When the gas-phase ion-pair formation e⁻ + EtSH → CH2CH2SH⁺ (rearranged) + H⁻ + e⁻ (parent molecule: ethanethiol) is calculated with B2GP-PLYP-D3(BJ)//ωB97X-D3(BJ) (remark: not checked against measurements), the thermochemical threshold at 0 K is 10.37 eV.